Calculated properties

Crystal, Case, Theory, Remark, Result
added hydrogen atom in amorphous TiSi, ensemble average over cells, r²SCAN, not checked against measurements; a learned potential made the glass, zero-point correction to the solution energy at the most stable site (from H2 gas) 0.09 eV; zero-point correction to the activation energy of permeation (from H2 gas) 0.05 eV; zero-point correction to the activation energy of diffusion -0.04 eV
added oxygen atom in amorphous Ru₅₀Ta₅₀, ensemble average over cells, r²SCAN, not checked against measurements; a learned potential made the glass, zero-point correction to the solution energy at the most stable site (from triplet O2 gas) 0.03 eV; zero-point correction to the activation energy of permeation (from triplet O2 gas) 0.01 eV; zero-point correction to the activation energy of diffusion -0.02 eV
an extra F atom in amorphous Ta4N5, mean over cells, r²SCAN, "not checked against measurements; a most stable site has a host atom moved to another place, and a lower one may have been missed; a learned potential made the glass", zero-point correction to the solution energy at the most stable site (from F2 gas) 0.03 eV
added nitrogen atom in amorphous WSi₂, ensemble average over cells, r²SCAN, not checked against measurements; a learned potential made the glass, zero-point correction to the solution energy at the most stable site (from N2 gas) 0.03 eV; zero-point correction to the activation energy of permeation (from N2 gas) 0.00 eV; zero-point correction to the activation energy of diffusion -0.04 eV
added nitrogen atom in amorphous TaN, ensemble average over cells, r²SCAN, "not checked against measurements; the glass itself settled at a site, which makes this unsure; a most stable site has a host atom moved to another place, and a lower one may have been missed; a learned potential made the glass", zero-point correction to the solution energy at the most stable site (from N2 gas) 0.03 eV